Computed values

compound & space group & case & functional & remark & result \\
\hline
WMo & #166 & - & revTPSS & - & density of states within about 0.4 eV of the Fermi level 0.552 states/eV per atom \\
As$_2$AlB$_3$N$_6$ & #156 & - & DFT (LDA) & - & density of states within about 0.4 eV of the Fermi level 0.179 states/eV per atom \\
Cu$_4$SnSiO$_8$ & #10 & -3% biaxial strain in the (001) plane & DFT-PBE & doubtful: the average over energy may be far from the value at the Fermi level itself, and can even change the other way & density of states within about 0.4 eV of the Fermi level 0.549 states/eV per atom \\
TaAl5 & R-3c & +2.25% uniaxial strain along [0001] & DFT-PBEsol & - & density of states within about 0.4 eV of the Fermi level 0.303 states/eV per atom; uniaxial stress, positive in tension 5.080 GPa \\
TiMo2SnS8 & C2/m & - & GFN1-xTB (tight binding) & - & density of states within about 0.4 eV of the Fermi level 0.669 states/eV per atom \\
Sn (tin) & #221 & - & DFT-PBEsol & - & density of states within about 0.4 eV of the Fermi level 0.556 states/eV per atom \\
LiW$_2$O$_4$ & #227 & at 9 GPa & DFT-PBE & - & density of states within about 0.4 eV of the Fermi level 0.370 states/eV per atom \\
IrIn$_6$Si$_2$O$_8$ & #225 & -1.2% biaxial strain in the (001) plane & DFT-PBE & doubtful & density of states within about 0.4 eV of the Fermi level 0.140 states/eV per atom \\
ZrTaW$_2$Si$_8$ & #21 & - & PBE+SOC & - & density of states within about 0.4 eV of the Fermi level 0.338 states/eV per atom \\
HfMoTi$_2$O$_8$ & #65 & - & DFT-PBE & - & density of states within about 0.4 eV of the Fermi level 0.302 states/eV per atom; spin polarisation near the Fermi level 63.29 %; largest spin moment on one atom 1.247 μB \\
RuCoNiGe$_6$ & #5 & - & DFT-PBE & - & density of states within about 0.4 eV of the Fermi level 0.483 states/eV per atom \\
filled skutterudite LaFe$_4$P$_{12}$ & - & - & optB86b-vdW & doubtful & density of states within about 0.4 eV of the Fermi level 0.305 states/eV per atom \\
MnFePt$_2$ & #123 & - & DFT-r2SCAN & - & density of states within about 0.4 eV of the Fermi level 0.539 states/eV per atom; largest spin moment on one atom 3.826 μB \\
hexagonal Mo3ReS8 & P-6m2 & (0001) plane strained biaxially by -1.5% & PBE+D3(BJ) & - & density of states within about 0.4 eV of the Fermi level 0.239 states/eV per atom; largest spin moment on one atom 0.000 μB; energy relative to the unstrained cell 4.992 meV/atom; mean in-plane stress, positive in tension -3.334 GPa \\
CrTi$_6$C$_4$Al & #187 & +0.5% biaxial strain in the (0001) plane & DFT-PBE & - & density of states within about 0.4 eV of the Fermi level 0.442 states/eV per atom; spin polarisation near the Fermi level 5.80 %; largest spin moment on one atom 2.567 μB; energy relative to the unstrained cell 0.662 meV/atom; mean in-plane stress, positive in tension 1.851 GPa \\
Pb$_7$SiC$_8$ & #156 & - & optB88-vdW & - & density of states within about 0.4 eV of the Fermi level 0.215 states/eV per atom \\
Nb4CN3 & Cmm2 & - & SCAN & - & density of states within about 0.4 eV of the Fermi level 0.330 states/eV per atom \\
NiCdO$_4$ & #74 & at 9 GPa & DFT-PBEsol & - & density of states within about 0.4 eV of the Fermi level 0.252 states/eV per atom \\
ZrMoIr$_2$Si$_2$ & #26 & at 2 GPa & DFT-PBEsol & - & density of states within about 0.4 eV of the Fermi level 0.492 states/eV per atom \\
Ti$_2$VCN$_2$ & #12 & C2/m order & DFT-PBEsol & - & density of states within about 0.4 eV of the Fermi level 0.433 states/eV per atom; energy relative to the Immm order -2.040 meV/atom \\
Nb$_4$CoS$_8$ & #194 & - & DFT-PBE & - & density of states within about 0.4 eV of the Fermi level 0.450 states/eV per atom \\
Sr$_3$NbRu$_2$O$_9$ & #65 & +2% biaxial strain in the (001) plane, other dimensions held & DFT-PBE & - & density of states within about 0.4 eV of the Fermi level 0.379 states/eV per atom; spin polarisation near the Fermi level -32.44 %; largest spin moment on one atom 0.988 μB; energy relative to the unstrained cell 11.89 meV/atom; mean in-plane stress, positive in tension 7.325 GPa \\
CoNi$_7$Al$_8$ & #47 & +0.5% biaxial strain in the (001) plane & DFT-PBEsol & - & density of states within about 0.4 eV of the Fermi level 0.479 states/eV per atom; spin polarisation near the Fermi level -2.36 %; largest spin moment on one atom 0.407 μB \\
Sn$_4$S$_5$Se$_2$Te & #8 & - & DFT-PBE & doubtful & density of states within about 0.4 eV of the Fermi level 0.113 states/eV per atom \\